Computed values

* Ca2Rh5SnSi2 (P4/mbm): r2SCAN minimum Rh–Si interatomic distance 2.38 Å, minimum Rh–Sn interatomic distance 2.81 Å, minimum Ca–Si interatomic distance 2.83 Å
* ScZr3Pt2 (Pmc2_1): r2SCAN minimum Zr–Pt interatomic distance 2.68 Å, minimum Sc–Pt interatomic distance 2.73 Å
* Mg5InGa6 (Immm): r2SCAN minimum Mg–Ga interatomic distance 2.91 Å, minimum Mg–In interatomic distance 2.99 Å
* Ba2PdAu4Sn3 (P-4m2): r2SCAN minimum Au–Sn interatomic distance 2.73 Å, minimum Pd–Au interatomic distance 2.77 Å, minimum Ba–Pd interatomic distance 3.59 Å
* Sc2Ir3ZnSi4 (P-4m2): r2SCAN minimum Ir–Si interatomic distance 2.32 Å, minimum Zn–Si interatomic distance 2.44 Å, minimum Sc–Si interatomic distance 2.98 Å
* CrPd4CuGa2 (P4/mmm): r2SCAN minimum Pd–Cu interatomic distance 2.63 Å, minimum Pd–Ga interatomic distance 2.63 Å, minimum Cr–Pd interatomic distance 2.70 Å
* BaAg2SiTe2S2 (Fmm2): r2SCAN+rVV10 minimum Si–S interatomic distance 2.11 Å, minimum Si–Te interatomic distance 2.52 Å, minimum Ag–Te interatomic distance 2.75 Å, minimum Ba–S interatomic distance 3.32 Å
* In2(BF4)F (Cm): r2SCAN+rVV10 minimum B–F interatomic distance 1.39 Å, minimum In–F interatomic distance 2.15 Å
* Ba4ZnGa3 (Pmm2): r2SCAN minimum Zn–Ga interatomic distance 2.47 Å, Ga–Ga nearest-neighbor distance 2.56 Å, minimum Ba–Ga interatomic distance 3.38 Å, minimum Ba–Zn interatomic distance 3.40 Å
* SrOsCl6 (R-3m): r2SCAN+rVV10 minimum Os–Cl interatomic distance 2.32 Å, minimum Sr–Cl interatomic distance 3.17 Å
* Y2Pt3Al (P6_3/mmc): r2SCAN minimum Pt–Al interatomic distance 2.63 Å, minimum Y–Pt interatomic distance 3.03 Å
* C2H2N4O12 (P21/c): r2SCAN+rVV10 minimum C–H interatomic distance 1.09 Å, minimum N–O interatomic distance 1.19 Å, minimum C–O interatomic distance 1.40 Å